Compound	System	Theory	Remark	Result
amorphous Hf50Y39Si11 oxynitride with 13% N	-	r2SCAN+rVV10	a learned potential made the glass; this method failed its lab check; its conductivities tend to be low	100 K thermal conductivity by the Allen-Feldman (AF) method 0.403 W m⁻¹ K⁻¹; 150 K thermal conductivity by the Allen-Feldman (AF) method 0.549 W m⁻¹ K⁻¹; 200 K thermal conductivity by the Allen-Feldman (AF) method 0.655 W m⁻¹ K⁻¹; 250 K thermal conductivity by the Allen-Feldman (AF) method 0.731 W m⁻¹ K⁻¹; 400 K thermal conductivity by the Allen-Feldman (AF) method 0.850 W m⁻¹ K⁻¹; 500 K thermal conductivity by the Allen-Feldman (AF) method 0.886 W m⁻¹ K⁻¹
amorphous Hf oxynitride with 49% N	-	r2SCAN+rVV10	a learned potential made the glass	Cahill minimum lattice thermal conductivity at 300 K 0.90 W m⁻¹ K⁻¹; Cahill-Pohl minimum thermal conductivity at high temperature 1.0 W m⁻¹ K⁻¹; P-wave velocity VP 4.86 km/s; shear wave velocity 2.50 km/s
amorphous (SiO2)0.54(B2O3)0.241(Al2O3)0.219	-	r2SCAN+rVV10	a learned potential made the glass; this method failed its lab check; its conductivities tend to be low	100 K thermal conductivity by the Allen-Feldman (AF) method 0.393 W m⁻¹ K⁻¹; 150 K thermal conductivity by the Allen-Feldman (AF) method 0.548 W m⁻¹ K⁻¹; 200 K thermal conductivity by the Allen-Feldman (AF) method 0.661 W m⁻¹ K⁻¹; 250 K thermal conductivity by the Allen-Feldman (AF) method 0.744 W m⁻¹ K⁻¹; 400 K thermal conductivity by the Allen-Feldman (AF) method 0.895 W m⁻¹ K⁻¹; 500 K thermal conductivity by the Allen-Feldman (AF) method 0.950 W m⁻¹ K⁻¹
an amorphous solid of 71.0% In2O3, 29.0% ZnO by moles	-	r2SCAN+rVV10	a learned potential made the glass	mean Born charge of In 3.27 e; mean Born charge of O -2.17 e; mean Born charge of Zn 2.16 e
amorphous (In2O3)0.362(ZnO)0.462(Ga2O3)0.177	-	r2SCAN+rVV10	a learned potential made the glass; this method failed its lab check; its conductivities tend to be low	Allen-Feldman thermal conductivity at 300 K 0.781 W m⁻¹ K⁻¹; Dth at 300 K 0.303 mm²/s
amorphous La18.18Hf18.18O63.64 (at.%)	ruthenium on the hafnium site (Ru_Hf)	DFT-HSE06	this method missed its lab check; a learned potential made the glass; often inside a band	standard deviation of the vertical +1 → +2 trap level above the valence band edge, taken over sites 0.24 eV
amorphous 98SnO2-2Sb2O5 (mol%)	-	r2SCAN+rVV10	a learned potential made the glass; this method failed its lab check; its conductivities tend to be low	600 K thermal conductivity by the Allen-Feldman (AF) method 0.946 W m⁻¹ K⁻¹
amorphous Sn53Si27Ga20 oxide	-	r2SCAN+rVV10	a learned potential made the glass	Cahill minimum lattice thermal conductivity at 300 K 0.97 W m⁻¹ K⁻¹; Cahill-Pohl minimum thermal conductivity at high temperature 1.1 W m⁻¹ K⁻¹; P-wave velocity VP 5.16 km/s; shear wave velocity 2.79 km/s